Simulation summary

| formula | symmetry | case | method | calculated energy gap between occupied and unoccupied states [eV] |
|---|---|---|---|---|
| SnGe2SSe2 | P3m1 | Ga substitutional on Sn (GaSn) (next to 3 S and 3 Se), 25% Ga | HSE | 0.000 |